DFT results

According to DD-PBE0 on HSE06 geometries, the S_N–S_N complex in aluminum nitride (AlN) (charge -1, spin 1/2, about Cs symmetry, nucleus: Al with 4 N at 1.86 to 1.89 Å, 4.96 Å from the atom with the most spin, mean of 2 alike) has a ²⁷Al nuclear quadrupole coupling constant (NQCC) of -1.84 MHz and a net unpaired spin inside the atomic Voronoi polyhedron of 0.009 electrons.
At the r²SCAN on HSE06 geometries level, a Rh_Al center in α-aluminum oxide in R-3c, no. 167 (charge -2, spin 1, about C3 symmetry, nucleus: Al with 6 O at 1.78 to 2.00 Å, 3.59 Å from the atom with the most spin, mean of 3 alike) shows a ²⁷Al nuclear quadrupole coupling constant (NQCC) of -6.27 MHz and a net unpaired spin inside the atomic Voronoi polyhedron of 0.002 electrons.